| Formula | Symmetry | Case | Functional | Remark | Enthalpy relative to the R-3c phase [meV/atom] |
|---|---|---|---|---|---|
| rhombohedral Sc2O3 | #148 | at p = 4 GPa | DFT-LDA | doubtful: it includes the strain energy of another functional's geometry | 73.29 |